Hf3TaRu2 [P4/mmm], neutral Ta vacancy, 24-atom cell, from the pure elements | r2SCAN (remark: doubtful: it includes the strain energy of another functional's geometry) | E_form: 2.07 eV
ordered In0.875Ga0.125As0.625Sb0.375 [R3m], v_Sb^0 defect (site 1 of 3), 48-site supercell, all Δμ = 0 relative to the elemental phases | PET-OMat-S+D3(BJ) (machine-learned potential) | E_form: 1.45 eV
Ta2NbO6 [P42/mnm], neutral Nb vacancy, 36-atom cell, from the pure elements | PBEsol | E_form: 0.96 eV
Si6Ge5Sn [Pm], v_Ge^0 defect (site 2 of 5), 24-site supercell, all Δμ = 0 relative to the elemental phases | HSE06 (remark: doubtful: it includes the strain energy of another functional's geometry) | E_form: 2.16 eV
ordered Sn0.2Ge0.8Se0.8Te0.2 [Cm], v_Ge^0 defect (site 4 of 4), 30-site supercell, all Δμ = 0 relative to the elemental phases | PBEsol | E_form: 0.37 eV
IrRh4Al5 [P4/mmm], neutral Rh vacancy (site 1 of 2), 40-atom cell, from the pure elements | HSE06 (remark: doubtful: it includes the strain energy of another functional's geometry) | E_form: 2.77 eV
W4NbS8Se2 [Cm], v_W^0 defect (next to 4 S and 2 Se), 30-site supercell, all Δμ = 0 relative to the elemental phases | r2SCAN (remark: doubtful: it includes the strain energy of another functional's geometry) | E_form: 5.71 eV
InLa4Te3 [I4/mmm], In_i^0 defect, 32-site supercell, all Δμ = 0 relative to the elemental phases | r2SCAN | E_form: 2.65 eV
Ge2Si3C3 [Pm], neutral Si-on-Ge antisite (site 2 of 2), 32-atom cell, from the pure elements | LDA (remark: doubtful: it includes the strain energy of another functional's geometry) | E_form: -0.21 eV
Al9Ru2Y3 [Immm], v_Y^0 defect (17-fold site), 42-site supercell, all Δμ = 0 relative to the elemental phases | PBEsol | E_form: 4.27 eV
ZnTi2Sb3 [P-4m2], v_Ti^0 defect, 24-site supercell, all Δμ = 0 relative to the elemental phases | SOGGA (remark: doubtful: it includes the strain energy of another functional's geometry) | E_form: 2.44 eV
Al2CuRh3 [P4/mmm], Cu_Rh^0 defect (8-fold site), 24-site supercell, all Δμ = 0 relative to the elemental phases | SCAN (remark: doubtful: it includes the strain energy of another functional's geometry) | E_form: 0.54 eV